Calculated properties

crystal  system  functional  remark  reaction energy of the ligand's uptake [eV]
am-HfO<sub>2</sub> with 6.7 F per nm² of surface  reaction Hf(CH3)2* + F* + Al(CH3)3(g) → Hf(CH3)3* + AlF(CH3)2(g) at a top Hf atom (originally bonded to 5 F and 1 O), 1.19 nm² supercell  r²SCAN+rVV10  not checked against measurements; a state may be metastable; one patch of a glass that a learned potential made; the surface is metastable, as it has a lower form  0.61
fivefold-coordinated site on the α-AlF<sub>3</sub> (01-12) surface  reaction AlBr* + F* + HBr(g) → AlBr2* + HF(g) at a top Al atom (originally bonded to 5 F), 1.92 nm² supercell  ωB97M-V//r²SCAN+rVV10  not checked against measurements; a state may be metastable  0.53
β-ZrF4(100) with one added ZrF4 unit  reaction Zr(hfac)2* + F* + Hhfac(g) → Zr(hfac)3* + HF(g) at the added Zr atom (originally bonded to 6 F), 1.54 nm² cell  RPBE//r²SCAN+rVV10  not checked against measurements; crowded by its periodic images  1.26
fluorinated α-phase Al<sub>2</sub>O<sub>3</sub>(0001) with 15.3 F per square nanometre  reaction Al* + F* + SiH4(g) → AlH* + SiH3F(g) at a top Al atom (originally bonded to 3 O and 3 F), 1.37 nm² supercell  ωB97M-V//r²SCAN+rVV10  not checked against measurements  1.01
fluorinated β-Ga<sub>2</sub>O<sub>3</sub>(010) with 11.6×10¹⁴ F/cm²  reaction Ga(acac)2* + F* + Hacac(g) → Ga(acac)3* + HF(g) at a top Ga atom (originally bonded to 3 F and 2 O), 1.37 nm² supercell  rev-vdW-DF2//r²SCAN+rVV10  not checked against measurements; a state may be metastable; crowded by its periodic images; the surface is metastable, as it has a lower form  0.74
clean bixbyite In<sub>2</sub>O<sub>3</sub>(111)  reaction In(dmae)* + Hdmae(g) → In(dmae)2* + H* (on O) (dmae = 2-dimethylaminoethoxide) at a top In atom (originally bonded to 5 O), 1.78 nm² supercell  HSE06-D3(BJ)//r²SCAN+rVV10  not checked against measurements; a state may be metastable  -0.78